Simulation summary

- ordered Cs2Li2CuGaSe2.5S1.5 [C2]: r2SCAN bulk elastic modulus 28 GPa
- Mg30SnTe32 [P-43m], (110) surface: r2SCAN+rVV10 γ_surf 0.48 J m⁻²
- Li3Ag2AuGa4Al2O12(010) surface [C2/m]: r2SCAN γ_surf 1.42 J m⁻²
- TiTaRu2 [Fm-3m]: r2SCAN weighted surface energy of the Wulff shape 2.31 J m⁻², ECS flatness 1, elongation of the equilibrium crystal habit 1, degree of sphericity of the equilibrium crystal habit 0.93, nanoparticle formation energy (size 5 nm) -0.329 eV/atom
- Mg7Mn5Fe5Ge6O32 [P-1]: r2SCAN+U mass per unit volume 4.73 g/cm³, energy relative to competing phases 45 meV atom⁻¹
- PdSbS [Pca21]: r2SCAN+rVV10 mass per unit volume 7.18 g/cm³, energy relative to competing phases 29 meV atom⁻¹, E_coh 3.85 eV/atom, electronic density of states at the Fermi level N(E_F) 0.53 per eV per atom
- BaPd2Cd2 [I4/mmm]: PBEsol formation enthalpy -0.44 eV/atom
- CdIn35Bi35O [Pm]: r2SCAN+rVV10 shear modulus 16 GPa, Young modulus 42 GPa
- Ce3PtZrO9 [Fmmm]: HSE06 calculated E_gap 1.89 eV
- Ca2La2AlSi3 [Imm2]: PBEsol mass per unit volume 3.93 g/cm³, energy relative to competing phases 44 meV atom⁻¹, electronic density of states at the Fermi level N(E_F) 0.48 per eV per atom
- Ta7WSi16(102) surface [I4/mmm]: r2SCAN γ_surf 2.18 J m⁻²
- KAlGeO4 [P21], neutral missing O atom: r2SCAN vacancy-induced change in total magnetic moment 0.00 Bohr magnetons
- LiRhAl2 [Fm-3m], (110) surface: r2SCAN+rVV10 vacuum work function 4.22 eV
- Ca3BiCu12O16 [Fm-3]: a learned potential, on a structure that the potential relaxed and DFT didn't V_MLIP (MLIP-relaxed geometry, not DFT-relaxed) 10.85 Å³/atom, MLIP formation energy (MLIP-relaxed structure, no DFT relaxation) -1.219 eV/atom, MLP-predicted formation energy with respect to competing phases for a structure relaxed by the MLP only, without DFT 52 meV atom⁻¹
- Nd3AsSe3 [I4132]: a search for surface states (r2SCAN+rVV10) (remark: 4f levels left out) calculated energy depth to which empty surface states extend into the bandgap 0.00 eV, calculated intrusion of filled surface bands into the bulk gap 0.09 eV, calculated portion of the bandgap spanned by surface states 0.09 eV
- Li2PbMgSn2O8(100) surface [P43212], on: anion: r2SCAN anion-site hydrogen adsorption energy ΔE_ads -1.69 eV